1. Mg₃YZn₃ (space group P6₃/m, #176): r2SCAN meta-GGA lattice parameter a 8.428 Å, c-axis lattice parameter 4.550 Å, ρ_calc 4.247 g cm⁻³, mean nearest-neighbor separation 2.761 Å, minimum interatomic distance 2.720 Å
2. Ti₂Ni₂Sn (space group P4₂/mnm, #136): DFT (PBEsol) K_0 160 GPa
3. Sc₂NiAl₈ (space group P4/mmm, #123), Lu replacing Sc (Lu_Sc), substitution level 1/8: PET-OMat-S (machine-learned potential) ΔE_sub 0.30 eV
4. CdSnGe2O6 (space group C2/c), (001) surface, 5.3 Å film: DFT-LDA ionization energy 6.40 eV
5. VGeO₄(110) slab (space group I4₁md, #109), 6.6-Å-thick slab: DFT (PBEsol) maximum atom-resolved spin moment 1.044 μB
6. NbIr₃(311) slab (space group Pm3̄m, #221), 3.5-Å-thick slab: r2SCAN meta-GGA density of electronic states g(E) within roughly 0.2 eV on either side of the Fermi level 1.310 states/eV per atom
7. ZrPS (space group C2/m, #12), Te replacing S (Te_S), substitution level 1/10: HSE06 hybrid DFT density of electronic states g(E) within roughly 0.4 eV on either side of the Fermi level 0.132 states/eV per atom
8. stannite CuZn2InS4 (space group I-42m): HSE06 hybrid DFT calculated widest DOS gap near the Fermi level E_F 2.056 eV, calculated HOMO-LUMO energy gap ΔE_HL 2.056 eV
9. K₄InBr₂Cl₃ (space group C2/m, #12): HSE06 hybrid DFT ρ_calc 2.599 g cm⁻³, mean nearest-neighbor separation 3.190 Å, lattice parameter a 14.52 Å, lattice constant b 6.507 Å, c-axis lattice parameter 10.26 Å, β (conventional cell) 134.9 °
10. full-Heusler FeCo₂Ge, Mg replacing Co (Mg_Co), x_Mg = 6.25%: r2SCAN-L density of electronic states g(E) within roughly 0.4 eV on either side of the Fermi level 0.806 states/eV per atom, spin polarization near the Fermi level -59.53 %, total spin moment m_s of the cell 43.7 μB, maximum atom-resolved spin moment 2.933 μB
11. lanthanum orthochromite (LaCrO₃) (space group R3̄c, #167): r2SCAN meta-GGA (remark: not the ground state) net spin moment 0.60 μB/atom
12. NaGeP (space group P63mc), neutral Ge-on-P antisite, 24-atom cell, from the pure elements: DFT (PBEsol) (remark: doubtful) ΔE_f 1.15 eV
13. Cu3Al (space group I4/mmm), Pd substituting for Cu (site 2 of 2), 4.17% Pd: r2SCAN meta-GGA lattice parameter a 3.631 Å, c-axis lattice parameter 7.388 Å, mean dopant-site bond length (CN = 12) 2.617 Å, ΔV_atom/V_atom 1.004 %
14. CoNi₂Se₄(001) slab (space group C2/m, #12), 15.9-Å-thick slab: HSE06 hybrid DFT calculated bandgap energy 0.00 eV
15. IrTe₅(010) slab (space group C2/m, #12), 10.2-Å-thick slab: r2SCAN meta-GGA surface energy σ 0.56 J/m²
16. Mg₂Ga₅ (space group I4/mmm, #139), neutral Ga vacancy (V_Ga) (8-fold site), 28-atom host supercell, Mg-rich regime: r2SCAN meta-GGA ΔE_f 1.06 eV